r²SCAN predicts that an O atom (bonded to 3 Ga at 1.81 to 1.95 Å) in glassy Ga2O3 (pristine, quenched model 6) (remark: such values missed their lab check; a learned potential made the glass) has an oxygen-17 quadrupolar coupling C_Q of 4.23 MHz and a quadrupolar asymmetry parameter η_Q of 0.78. r²SCAN predicts that chromium at the titanium position in anatase TiO2 (I4_1/amd, #141) (spin magnetic moments of 2 and 1 μB in charge states +2 and +1, respectively) (remark: the same atoms are lower as another defect; the spin is unsure; from an extrapolated curve; such barriers missed their lab check, and real ones can be far lower) has an electron capture barrier from Marcus theory (initial charge state +2) of 0.73 eV. r²SCAN predicts that fluorine at the carbon position in 3C-SiC (spin magnetic moments of 0 and 1 μB in charge states +3 and +2, respectively) (remark: this method missed its lab check) has a (2+/3+) charge transition level above the VBM of 0.67 eV and a (2+/3+) charge transition level below the CBM of 1.05 eV. r²SCAN gives an O atom (bonded to 3 Ga; 3.35 Å from the defect) at an O vacancy holding one H (charge +1; as H on metal; the missing O was bonded to 1 In and 2 Ga; nearest metals Ga at 2.1 Å, In at 2.5 Å, Ga at 2.6 Å, Ga at 3.2 Å and Ga at 3.4 Å) in amorphous InGaZnO_x (In/Ga/Zn molar ratio 1/4/1) (remark: not checked against measurements; a learned potential made the glass; without the cell's charged background, about 0.2 eV higher per unit of positive charge; with the core hole its sign may differ) an initial-state O 1s binding energy relative to the average for oxygen in the defect-free film of -0.32 eV and an initial-state O 1s core-level binding energy shift relative to the same atom in the defect-free structure of 0.10 eV. r²SCAN gives an O atom (bonded to 1 In and 2 Ga; 2.57 Å from the defect) at interstitial H (charge -1; as a hydroxyl; nearest metals Ga at 2.2 Å, Zn at 2.3 Å, In at 2.4 Å, In at 3.0 Å and In at 3.0 Å) in amorphous InGaZnO_x (In/Ga/Zn molar ratio 2/1/1) (remark: not checked against measurements; a learned potential made the glass; it may ionize in a larger cell; metals trap two of the electrons, and in HSE06 such forms are almost never as stable as charge +1; without the cell's charged background, about 0.2 eV higher per unit of positive charge; with the core hole its sign may differ) an initial-state O 1s binding energy relative to the average for oxygen in the defect-free film of -0.02 eV and an initial-state O 1s core-level binding energy shift relative to the same atom in the defect-free structure of -0.20 eV. HSE predicts that a normal Si–Si bond plus one extra H atom near the interface of SiO2 with Si0.75Ge0.25(001) pseudomorphically strained to Si (1.6 Å deep in Si0.75Ge0.25, measured from interface 1) (remark: one site in one model; its depth differs with its charge) has a net magnetic moment (spin only) in charge state 0 of 1 Bohr magnetons, a shortest interatomic distance from the H atom to a bonded neighbour, Si, charge state 0 of 1.481 Å, an IAO charge of the H atom, charge state 0 of -0.16 e and a largest atomic Hirshfeld spin population, on Ge, charge state 0 of 0.42 Bohr magnetons. transition-state theory with Eckart tunneling on PW6B95-D3(BJ)//ωB97X-D3(BJ) gives the gas-phase protolysis Ti(NH2)I3 + NH3 → Ti(NH2)2I2 + HI (remark: the same calculation in ωB97M-V missed its lab check on rates) a log10 of the high-pressure-limit rate constant (cm³ molecule⁻¹ s⁻¹) at 100 °C of -22.1, a log10 of the high-pressure-limit rate constant (cm³ molecule⁻¹ s⁻¹) at 200 °C of -20.3, a log10 of the high-pressure-limit rate constant (cm³ molecule⁻¹ s⁻¹) at 300 °C of -19.1 and a log10 of the high-pressure-limit rate constant (cm³ molecule⁻¹ s⁻¹) at 400 °C of -18.2. HSE gives the titanium–scandium complex (Ti_Hf–Sc_Hf) in o-HfO2 (Pca2_1, #29) (charge 0, spin 1/2, about C1 symmetry, nucleus: O with 3 Hf at 2.13 to 2.21 Å and 1 Ti at 2.28 Å, 2.61 Å from the atom with the most spin) (remark: a lower, rearranged state exists; the electron may be partly the host's own) a p-projected spin magnetization within the atom's PAW sphere of 0.034 electrons. DD-r2SCAN gives Ga on Mg's site next to Ti on Mg's site in MgO (Fm-3m) (in its lowest form at each charge) (remark: not checked against measurements) a (−/+) charge transition level above the VBM of 7.07 eV, a pressure dependence of the (+1/-1) level above E_V, d(E_T − E_V)/dP of 40 meV/GPa and a shift per unit pressure of the (+1/-1) trap depth measured from the conduction band edge, E_C − E_T of 25 meV/GPa. r2SCAN+rVV10 predicts that an N atom (in C8H25HfN4; bonded to 2 C and Hf; one of 3 alike) of reacted Hf(NMe2)4 (turned into C8H25HfN4 (with H from the slab, on F)) on GaN(10-10), with one F on each top Ga and one H on each top N (adsorbed at an areal density of 1.01/nm²) (remark: other products may be lower) has a N–C bond length of 1.45 Å, a N–Hf bond length of 2.04 Å and a height above the topmost non-hydrogen atom of the adsorbate-free surface of 3.2 Å. rev-vdW-DF2 gives *CH3CH2I → *CH2CH2I + *H on Ru(0001) predosed with fluorine to 11.8 atoms nm⁻² (lateral cell area: 1.02 nm²) (remark: not checked against measurements) a reaction energy with each species adsorbed separately of 1.68 eV. HSE06 on r2SCAN geometries predicts that an In atom (bonded to 6 O; to 5 O without the defect; 3.92 Å from the defect) at an O vacancy holding two H (charge 0; as two H on metals; the missing O was bonded to 1 In and 2 Zn; nearest metals Zn at 1.9 Å, In at 2.1 Å, Zn at 2.1 Å, Zn at 2.8 Å and Zn at 3.0 Å) in amorphous InGaZnO_x (In/Ga/Zn molar ratio 5/1/6) (remark: such values missed their lab check, which had only other elements; a learned potential made the glass; includes a lasting rearrangement of the glass) has a C_Q(¹¹⁵In) of -321 MHz.